Computed values

We ran r²SCAN on LiAgZnSiO4 (space group Pc, no. 7) and found that its volume per atom is 11.5 Å3/atom.
We ran r2SCAN+rVV10 on ordered ZrSiTe0.5Se0.5 (space group P4mm, no. 99) and found that its E_form is -1.06 eV atom⁻¹.